When Au3Cu5 in Cmmm (+2.4% biaxial strain in the (001) plane, other dimensions held) is calculated with DFT-r2SCAN, the density of states within about 0.2 eV of the Fermi energy is 0.285 states/eV per atom, the E_strained − E_unstrained is 15.31 meV atom⁻¹ and the direction-averaged in-plane stress σip (positive for tension) is 6.891 GPa.
We ran DFT-r2SCAN on MgPt2In in Cmcm and found that its density of states within about 0.2 eV of the Fermi energy is 0.239 states/eV per atom.
We ran r2SCAN+rVV10 on ZrNi₂Cu₃ in P6/mmm and found that its density of states within about 0.2 eV of the Fermi energy is 0.528 states/eV per atom.
When BaIrNiCu in R3m (-0.8% biaxial strain in the (0001) plane) is calculated with r2SCAN+rVV10, the density of states within about 0.2 eV of the Fermi energy is 0.495 states/eV per atom, the E_strained − E_unstrained is 2.609 meV atom⁻¹ and the direction-averaged in-plane stress σip (positive for tension) is -2.573 GPa.
When MgPd2Cu in P4/mmm is calculated with DFT-r2SCAN, the density of states within about 0.2 eV of the Fermi energy is 0.211 states/eV per atom, the mean Fermi speed is 8.170 10⁵ m/s, the free-carrier plasma energy averaged over all directions is 5.430 eV, the in-plane Drude plasma frequency is 5.653 eV, the ωp ∥ c is 4.956 eV and the orientation-averaged ρλ product is 15.89 10⁻¹⁶ Ω m².
When ZrNbAl₄ in F-43m is calculated with DFT (LDA), the density of states within about 0.2 eV of the Fermi energy is 0.387 states/eV per atom.
When C15 Laves phase BaPd₂ in Fd-3m is calculated with WC, the density of states within about 0.2 eV of the Fermi energy is 0.316 states/eV per atom.
When Nb2AuB2 in Cmmm is calculated with rev-vdW-DF2, the density of states within about 0.2 eV of the Fermi energy is 0.377 states/eV per atom.
We ran rSCAN on Cu3Au-type Pt₃Mg (remark: doubtful) and found that its density of states within about 0.2 eV of the Fermi energy is 0.952 states/eV per atom and its mean Fermi speed is 4.110 10⁵ m/s.
We ran DFT-PBEsol on Ga₅N₄As in Imm2 and found that its density of states within about 0.2 eV of the Fermi energy is 0.086 states/eV per atom, its shear modulus (VRH average) is 78.37 GPa, its Young's modulus E in the Hill approximation is 199.4 GPa, its polycrystalline Poisson's ratio ν (Hill average) is 0.272, its Vickers hardness (empirical model) is 11.84 GPa and its polycrystalline P-wave velocity is 6.420 km s⁻¹.
When AgLaY in Cmcm is calculated with r2SCAN-L, the density of states within about 0.2 eV of the Fermi energy is 1.064 states/eV per atom.
We ran r2SCAN+SOC on SrCuIn₂Ge in I4mm and found that its density of states within about 0.2 eV of the Fermi energy is 0.239 states/eV per atom.
We ran DFT (LDA) on SnPb₃CGe₃ in P3m1 and found that its density of states within about 0.2 eV of the Fermi energy is 0.204 states/eV per atom.
When Nb3In in Pm-3n (+1% biaxial strain in the (110) plane, other dimensions held) is calculated with r2SCAN+SOC, the density of states within about 0.2 eV of the Fermi energy is 1.503 states/eV per atom, the E_strained − E_unstrained is 3.659 meV atom⁻¹ and the direction-averaged in-plane stress σip (positive for tension) is 3.049 GPa.
When Ti₂Rh₄SiGe in Cmmm (under biaxial strain of +1.5% in the (001) plane) is calculated with OFR2, the density of states within about 0.2 eV of the Fermi energy is 0.364 states/eV per atom, the E_strained − E_unstrained is 9.130 meV atom⁻¹ and the direction-averaged in-plane stress σip (positive for tension) is 7.004 GPa.
We ran optB88-vdW on LuTe in P4/nmm and found that its density of states within about 0.2 eV of the Fermi energy is 0.539 states/eV per atom and its mean Fermi speed is 4.846 10⁵ m/s.
When FeB in P-6m2 (+1.5% biaxial strain in the (11-20) plane) is calculated with MS-PBEl, the density of states within about 0.2 eV of the Fermi energy is 0.417 states/eV per atom, the mean Fermi speed is 3.789 10⁵ m/s, the E_strained − E_unstrained is 6.866 meV atom⁻¹ and the direction-averaged in-plane stress σip (positive for tension) is 9.144 GPa.
When LaPtSn in P-6m2 (under biaxial strain of -3.6% in the (11-20) plane) is calculated with DFT-PBEsol, the density of states within about 0.2 eV of the Fermi energy is 0.469 states/eV per atom, the mean Fermi speed is 4.461 10⁵ m/s and the direction-averaged in-plane stress σip (positive for tension) is -4.841 GPa.
We ran HISS+SOC on ZrAu₂Ga in Fm-3m (in the ZrCu₂Ga lattice) and found that its density of states within about 0.2 eV of the Fermi energy is 0.225 states/eV per atom.
When WTi₅ in C2/m is calculated with DFT-r2SCAN, the density of states within about 0.2 eV of the Fermi energy is 1.230 states/eV per atom.
We ran WC on CaLiSb in I4/mmm and found that its density of states within about 0.2 eV of the Fermi energy is 0.256 states/eV per atom.
We ran DFT-r2SCAN on Ba₂RuRhGe₂ in P-4m2 (remark: doubtful: it relaxed to a cell whose proportions differ from the given one's by over 8%) and found that its density of states within about 0.2 eV of the Fermi energy is 0.820 states/eV per atom, its shear modulus (VRH average) is 15.44 GPa, its Young's modulus E in the Hill approximation is 37.21 GPa, its elastic stiffness c11 is 102.2 GPa, its elastic stiffness c12 is 28.24 GPa and its elastic stiffness c13 is 8.42 GPa.
When TaSiP₂ in Amm2 is calculated with DFT-r2SCAN, the density of states within about 0.2 eV of the Fermi energy is 0.375 states/eV per atom and the mean Fermi speed is 4.609 10⁵ m/s.
When MnVF₆ in R-3 is calculated with DFT-r2SCAN, the density of states within about 0.2 eV of the Fermi energy is 0.499 states/eV per atom, the DOS spin polarization near EF is 100 % and the max. atomic spin moment ms is 4.162 μ_B.
We ran SCAN+rVV10 on FeGa₂Te₄ in P-42m (remark: not the ground state) and found that its density of states within about 0.2 eV of the Fermi energy is 0.051 states/eV per atom, its DOS spin polarization near EF is 50.78 % and its max. atomic spin moment ms is 3.313 μ_B.
When NbPt₂Cu in P4/mmm is calculated with PBEsol+SOC, the density of states within about 0.2 eV of the Fermi energy is 1.267 states/eV per atom.
We ran DFT-r2SCAN on V5Al in P4/mmm and found that its density of states within about 0.2 eV of the Fermi energy is 0.954 states/eV per atom.
When Zr₃TaC₂N₂ in R-3m is calculated with WC, the density of states within about 0.2 eV of the Fermi energy is 0.308 states/eV per atom.
We ran DFT (LDA) on LaCuSn₃ in I4mm and found that its density of states within about 0.2 eV of the Fermi energy is 0.462 states/eV per atom.
We ran vdW-DF2 on NbZrW in Imma and found that its density of states within about 0.2 eV of the Fermi energy is 0.894 states/eV per atom.
We ran LDA+SOC on Ca₃Mn₂O₅ in Immm and found that its density of states within about 0.2 eV of the Fermi energy is 0.201 states/eV per atom, its max. atomic spin moment ms is 2.938 μ_B and its magnitude of the largest atomic orbital magnetic moment is 0.030 μ_B.
When ZrGe in P63/mmc is calculated with DFT (LDA), the density of states within about 0.2 eV of the Fermi energy is 0.157 states/eV per atom and the mean Fermi speed is 5.276 10⁵ m/s.